Formula; Space group; System; Functional; Remark; Result
monoclinic HfO2; P21/c; Ba on Hf's site next to interstitial H, in its lowest form at each charge; r²SCAN; not checked against measurements; "relaxation volume of the defect with charge -3, electron chemical potential at the VBM 24.5 Å³; relaxation volume of the defect with charge -3, electron chemical potential at the CBM 21.9 Å³; strain derivative of the defect formation energy, dE_f/dε, for biaxial tension in the (001) plane, q = -3, EF at the VBM -370 meV/%; formation energy change per unit tensile strain under [100] uniaxial stress, q = -3, EF at the valence band maximum -209 meV/%"
amorphous SiO2 with one OH group to six Si (modelled as Si36O75H6); -; reaction Si-O + HBr → Si-Br + H-O of one molecule with one Si-O bond, at one 1.59 Å bond picked as typical, with the attacked Si bonded to 4 O, and the leaving O to 2 Si at an angle of 172° to the bond; PBE0-D3(BJ) on r²SCAN+rVV10 geometries; "the glass is a bond-switching model; the attacked bond doesn't fully break"; "computed zone-centre energy gap of the cell at the reaction's saddle point 6.36 eV; computed Eg(Γ) of the product cell 6.75 eV"
LaCl3(10-10); -; reaction La(NMe3)* + 3 Cl* → La vacancy + LaCl3(NMe3)(g) at a top La atom (originally bonded to 8 Cl), 1.96 nm² cell; RPBE//r²SCAN+rVV10; not checked against measurements; energy required for desorption of the etch product 1.37 eV
wurtzite GaN; P63mc; Fe on Ga's site next to a vacancy of N, net spin 5 μB at charge +3 and 4 μB at charge +2, in a metastable form at charge +2; r²SCAN; "one charge would lose its carrier to a band; from an extrapolated curve; such barriers missed their lab check, and real ones can be far lower"; "ΔEb for electron capture, q = +3 (classical, from potential energy curves along the configuration coordinate) 1.63 eV; Marcus electron-capture barrier, q = +3 0.99 eV; Marcus barrier for valence-band hole capture by the +2 charge state 0.42 eV"
bare a-Al2O3; -; "C atom (in C2H5Zn; bonded to 3 H and C) of reacted ZnEt2 (split into C2H5Zn (on O) and C2H5 (on Al)), surface concentration Γ = 0.90 nm⁻²"; r²SCAN ΔSCF on r²SCAN+rVV10 geometries; "its lab check passed, but had no case like this; one small patch, and a learned potential made the glass; other products may be lower"; C 1s binding energy (referenced to the vacuum level of the adsorbate-free surface, calibrated to one measured line) 290.13 eV
nickel substituting for molybdenum next to one hydrogen adatom in free-standing monolayer 2H-MoS2; -; -; dielectric-dependent range-separated hybrid r²SCAN; such values missed their lab check; "ε(+/0) − Ev 0.87 eV; Ec − ε(+/0) 1.88 eV; defect level ε(+1/0) with respect to the vacuum level -5.79 eV; ε(0/-) − Ev 1.74 eV; Ec − ε(0/-) 1.02 eV; defect level ε(0/-1) with respect to the vacuum level -4.92 eV"
H-covered GaN(000-1); -; neutral B atom on Ga's site, H on three top atoms in four, 1.05 nm² cell; rev-vdW-DF2//r²SCAN+rVV10; r2SCAN+rVV10 missed its lab check; "segregation energy from the sixth atomic layer to the second atomic layer, negative if favourable -0.83 eV; energy of the atom in the fourth layer relative to the sixth layer -0.07 eV"
bare θ-TaN(0001), ending in Ta; -; ordered monolayer of the carboxylic acid C9H18O2 (R-COOH → RCOO* + ½ H2, R = octyl), 5.38 molecules per nm², 2 per cell; BEEF-vdW on rev-vdW-DF2 geometries; "this kind of calculation missed its lab check; such changes were mostly too negative; a carboxylate has bent over, and binds through its carbon too"; Φ_coated − Φ_uncoated -1.59 eV
acetic acid adsorbed on bare Ge(111), with adatoms and rest atoms (2×2); -; 0.60 intact molecules per nm²; r²SCAN+rVV10; at best metastable, as a reacted form is lower in r2SCAN+rVV10; "Bader charge on the adsorbate (net, positive for electron loss) -0.05 e; adsorption-induced vacuum level shift -0.20 eV"
a free-standing (111) film of 6 cation layers cut from polar orthorhombic (Pca21) ZrO2; -; polar axis c, with 1 × (OH⁻ added on the positive face and H⁺ added on the negative face), doped with 2 Y for Zr and 1 O vacancy per 46 Å² cell, dopants in the outermost cation layer at the polarization's negative face; r²SCAN on r²SCAN+rVV10 geometries; "not checked against measurements; includes a lasting rearrangement of the host"; solution energy relative to bixbyite Y2O3 and monoclinic ZrO2 -0.395 eV per Y
amorphous Ga-Zn oxide (Ga:Zn = 1:2); -; "Ga atom (with a share of the trapped electrons; neighbours O at 1.90, 1.94 and 1.97 Å; nearest metal Zn at 2.40 Å; 1.92 Å from the defect) at an O vacancy holding one H (charge -1; as H on metal; the missing O was bonded to 2 Ga and 1 Zn; nearest metals Zn at 1.8 Å, Ga at 1.9 Å, Ga at 2.1 Å, Zn at 2.7 Å and Ga at 3.4 Å)"; LAK ΔSCF on r²SCAN geometries; "not checked against measurements; a learned potential made the glass; metals trap two of the electrons, and in HSE06 such forms are almost never as stable as charge +1; without the cell's charged background, about 0.2 eV higher per unit of positive charge"; Ga 2p XPS binding energy shift vs. the mean over Ga atoms in the defect-free film -0.57 eV
hydroxylated β-Ga2O3(010), with 5.8 terminal OH and 5.8 bridging OH per nm²; -; "reaction O-SnI3* + H2O → O-SnI2(OH)* + HI (co-reactant's ligand exchange; following O-H* + SnI4 → O-SnI3* + HI; the grafted Sn is bonded to one O and two OH of the surface), 1.37 nm² cell"; HSE06-D3(BJ)//r²SCAN+rVV10; not checked against measurements; "adsorption energy before reaction (negative if bound) -0.83 eV; E_rxn (separated products vs. separated reactants) 0.89 eV; overall reaction energy at the best site found, separated reactants to separated products 0.71 eV"
NiSi; Pnma; Sb migration by the interstitial mechanism, axes b < a < c; r²SCAN; -; "antimony Bader net charge in the minimum-energy state 0.38 e; magnetic moment of the antimony atom in the minimum-energy configuration 0 μ_B; ΔV_rel (ground state) 29.8 Å³; closest Sb-Ni contact in the lowest-energy structure 2.41 angstrom; closest Sb-Si contact in the lowest-energy structure 2.79 angstrom"
cubic indium oxide; -; defect pair of an oxygen self-interstitial and a substitutional molybdenum impurity at the indium site, charge +1, C1 symmetry, local vibrational mode: the 6th highest of 6, mostly of atoms other than the defect's O, in a phonon gap; r²SCAN; -; "fraction of the mode's kinetic energy on one In atom 2.21 Å from the defect O atom 0.04; squared amplitude of the normalized mass-weighted eigenvector on one O atom at a distance of 2.40 Å from the defect O 0.02"
an extra Cl atom in amorphous Ti35Al15N50; -; mean over cells, without zero-point energy; PBEsol on rescaled r²SCAN geometries; "not checked against measurements; the glass itself settled at a site, which makes this unsure; the glass itself settled at a saddle, which makes this unsure; a cell of the glass isn't fully settled; the settled glass's own saddles weren't calculated, which makes the barrier unsure; a most stable site has a host atom moved to another place, and a lower one may have been missed; one hop may have a higher saddle; an unconverged hop may be higher; leaves out a cell with no converged saddle; for H in metallic glasses such barriers are mostly above the measured ones; a learned potential made the glass"; activation energy for diffusion 3.91 eV
O vacancy with added 2 H near the interface of SiO2 on the polar faces of 4H-SiC; -; 3.1 Å from interface 1 on the amorphous SiO2 side, Si-face (0001) 4H-SiC/SiO2 interface; HSE; "one site in one model; a metastable level; the passivant doesn't stay bonded at the defect; this method missed its lab check"; defect level (+4/+3) above EV of 4H-SiC 0.21 eV